Simulation summary

Within r2SCAN+rVV10//rev-vdW-DF2, the SiH$_3$N(CH$_3$)$_2$* → SiH$_2$N(CH$_3$)$_2$* + H* step on PtSi(011) with Si termination, axes b < a < c, and 5.1 F per nm² preadsorbed (1.58 nm² cell) (remark: the same calculation in rev-vdW-DF2 missed its lab check on clean surfaces' barriers; the surface itself rearranges; the layer rearranges into a higher form than its reference, and a lower one may exist; DFT didn't follow the whole path) is found to have a transition-state energy relative to the adsorbed reactant of 0.43 eV and a ΔE$_{TS}$ relative to the clean surface (gas-phase reference for both) of 0.93 eV.